Computed values

When an O atom (bonded to 2 In and 1 Ga at 1.82 to 2.35 Å) in a-InGaO (In:Ga = 2:1) (undefected host, quenched structure no. 8) is calculated with r²SCAN (remark: such values missed their lab check; a learned potential made the glass), the oxygen-17 quadrupolar coupling C_Q is -3.72 MHz and the EFG asymmetry parameter η is 0.62.
When W on Hf's site next to interstitial H in HfZrO4 (Pc) (net spin 1 μB at charge -2 and 0 μB at charge -3, in a metastable form at charge -3) is calculated with HSE06 (remark: such values missed their lab check), the E_rel (q = -2, from the q = -3 geometry) is 0.79 eV, the Huang-Rhys parameter for charge state -2, from the relaxed geometry of charge state -3 is 23, the ħω_eff, charge state q = -2, along the -2/-3 configuration coordinate is 26 meV, the E_rel (q = -3, from the q = -2 geometry) is 0.70 eV, the Huang-Rhys parameter for charge state -3, from the relaxed geometry of charge state -2 is 20 and the ħω_eff, charge state q = -3, along the -2/-3 configuration coordinate is 25 meV.
When Nb substituting for Zr complexed with N substituting for O in monoclinic zirconium oxide (P2_1/c) (charge -1, spin 1/2, on the O site with 4 Zr at a mean 2.21 Å, about C1 symmetry, nucleus: O with 3 Zr at 2.16 to 2.26 Å and 1 Nb at 2.20 Å, 2.2 Å from the atom with the most spin) is calculated with r²SCAN on HSE06 geometries (remark: in a test radical the isotropic part was over 25% off the all-electron value), the ¹⁷O isotropic hyperfine coupling constant is -3.35 MHz and the ¹⁷O anisotropic hfi parameter (A∥ − a)/2 is -3.79 MHz.
We ran harmonic transition-state theory on RPBE//rev-vdW-DF2 on the reaction NiCp(NO)* → Ni(cyclo[CCHCHCHCH])(NO)* + H* on Ni/Si-terminated NiSi(111) precovered with 5.2 Cl per nm² (surface cell area 1.16 nm²) (remark: the layer rearranges into a higher form than its reference, and a lower one may exist; the barrier may be too high, as the path starts above the reactants' lowest state; the search may have missed a lower arrangement of the layer; may be too fast, as any rise to the separated fragments isn't counted; the reactant is unbound in this method, so this means little) and found that its log10 of the forward rate coefficient in s⁻¹ at 200 °C is -10.0, its log10 of the forward rate coefficient in s⁻¹ at 300 °C is -5.9 and its log10 of the forward rate coefficient in s⁻¹ at 400 °C is -3.0.
We ran rev-vdW-DF2 on an ordered monolayer of the carboxylic acid C13H26O2 (R-COOH → RCOO* + H*, R = dodecyl, H* on a surface anion) on adsorbate-free MgO(100) (3.79 × 10¹⁴ molecules/cm², 1 per cell) (remark: this kind of calculation missed its lab check; such tilts were far too large) and found that its tilt angle of the tails relative to the surface normal is 48 deg.
When cyclo[CCHCHCHCH]_ads → cyclo[CCCHCHCH]_ads + H_ads at the iridium (100) surface is calculated with optB88-vdW//rev-vdW-DF2 (remark: not checked against measurements), the reaction energy relative to isolated adsorbed species, without coadsorbate interactions is -0.03 eV.
We ran r²SCAN on HSE06 geometries on the H interstitial complexed with N substituting for O in theta-aluminium oxide (charge -1, spin 1/2, on the O site with 3 Al at a mean 1.83 Å, about Cs symmetry, nucleus: O with 3 Al at 1.79 to 1.86 Å, 2.39 Å from the atom with the most spin, mean of 2 alike) (remark: this charge is never the stable one; in a test radical the isotropic part was over 25% off the all-electron value) and found that its ¹⁷O isotropic hyperfine coupling constant is -69.3 MHz and its ¹⁷O anisotropic hfi parameter (A∥ − a)/2 is -4.72 MHz.
When an O atom (neighbours Zn at 1.94 Å (which has 4 O), Zn at 2.01 Å (4 O), Zn at 2.02 Å (4 O), Zn at 2.03 Å (4 O)) in a-GaZnO (Ga:Zn = 1:5) (defect-free, melt-quenched sample 4, broadened by 1 eV, energy scale aligned to the experimental peak of ZnO) is calculated with LAK with a full core hole on r²SCAN geometries (remark: such values missed their lab check; a learned potential made the glass), the onset energy of the oxygen K-edge NEXAFS spectrum at the 0.25 Mb level is 531.61 eV, the O K-edge XAS intensity-weighted average energy (IWAE, 528–548 eV) is 538.73 eV, the energy of the 1st of 4 peaks in the oxygen K-edge X-ray absorption spectrum is 533.5 eV, the photon energy of O K-edge absorption peak 2 of 4 is 538.7 eV, the hν at O K-edge XAS peak 3 of 4 is 542.3 eV and the O K-edge NEXAFS peak position (4th of 4) is 547.2 eV.
We ran PBEsol on HSE06 geometries on Ga on As's site next to N on As's site in zinc-blende GaAs (F-43m) (charge +1, spin 1/2, about C1 symmetry, nucleus: As with 4 Ga at 2.44 to 2.46 Å, 4.06 Å from the atom with the most spin) (remark: rough, as it's sensitive to the k-mesh) and found that its quadrupole coupling constant e²qQ/h of ⁷⁵As is 8.35 MHz.
We ran BEEF-vdW on rescaled rev-vdW-DF2 geometries on interstitial F in the subsurface of Al/Ir-terminated IrAl(110) (weakest-bound of 3 F_ads per cell (5.9 nm⁻²) taken to its lowest-energy site with depth between 2.15 and 4.3 Å, the rest remaining F_ads) (remark: the same calculation in rev-vdW-DF2 missed its lab check on pure metals; a whole plane shifted sideways, so it may depend on the slab's size; metastable, as a structure with a displaced host atom lies over 1 eV lower) and found that its energy difference ΔE with respect to F at the surface adsorption site is 5.26 eV.
When Hf substituting for Si complexed with Ge substituting for Si in α-quartz silicon dioxide (charge -1, spin 1/2, about C1 symmetry, nucleus: Si with 4 O at 1.59 to 1.63 Å, 3.08 Å from the atom with the most spin) is calculated with r²SCAN on HSE06 geometries (remark: a lower, rearranged state exists), the net spin within the atom's Voronoi cell is 0.004 electrons.
We ran transition-state theory on r²SCAN+rVV10 on the reaction Si-H* + InCp → Si-In* + CpH (ligand exchange on a hydrogen-ended surface) on H-terminated Si(100)-(2×1) with one H per dimer atom (1.18 nm² supercell) (remark: not checked against measurements) and found that its log10 k for the surface reaction of the adsorbed reactant (k in s⁻¹, 300 °C) is 2.6 and its log10 k for the surface reaction of the adsorbed reactant (k in s⁻¹, 400 °C) is 4.1.
When an extra Ir atom in low-density amorphous SiO2 (charge q = +2, EF − E_VBM = Eg/2, mean of the per-cell minimum-energy sites) is calculated with r²SCAN (remark: not checked against measurements; the glass is a bond-switching model), the solution energy with bulk iridium as the reference state is 8.06 eV and the incorporation energy relative to an isolated Ir atom is 0.95 eV.
When the reaction O-H* + SiBr4 → O-SiBr3* + HBr (first ligand exchange) on hydroxylated monoclinic HfO2(-111), with 2.3 terminal OH and 2.3 bridging OH per nm² (1.31 nm² cell) is calculated with rev-vdW-DF2//r²SCAN+rVV10 (remark: not checked against measurements), the initial-state adsorption energy ΔE_ads (negative if energetically favourable) is -1.35 eV, the ΔE from infinitely separated reactants to infinitely separated products for the best of the sites tested is -1.11 eV and the reaction energy ΔE from non-interacting reactants to adsorbed products, desorption not included is -0.71 eV.
We ran optB88-vdW//rev-vdW-DF2 on TaF5* + Si* → TaF4* + SiF* on Si-terminated TaSi2(10-12) with a Si precoverage of 11.8 per nm² (surface cell area 1.53 nm²) (remark: the same calculation in rev-vdW-DF2 missed its lab check on clean surfaces' barriers; the surface itself rearranges; the barrier may be too low, as DFT didn't follow the whole path; DFT didn't follow the whole path) and found that its Ea relative to separately adsorbed reactants is 1.08 eV.
When a metal-ferroelectric-metal stack of (111)-oriented Pca2_1 Hf0.5Zr0.5O2 and Rh(111) electrodes at zero bias (6 cation planes thick, ordered alloy, fcc Rh strained to fit the film, abrupt single-domain model, polarization counted from cubic fluorite, with 1/2 O removed and 1/2 N added for each outermost cation at its top interface, polarized toward the top interface) is calculated with r²SCAN+rVV10 (remark: not checked against measurements; includes any change in the interface's reconstruction), the energy change from the stoichiometric interface (relative to O2 and N2 at 0 K, uncorrected) is 2.42 eV per O replaced.